formula, space group, functional, remark, energy of mixing from Ru2Co5Ge2Si2 and Ru2Pt5Ge2Si2 in the P3m1 structure [meV/atom]
Ru2Co2Pt3Ge2Si2, P3m1, optB86b-vdW, doubtful: it includes the strain energy of another functional's geometry, 44.63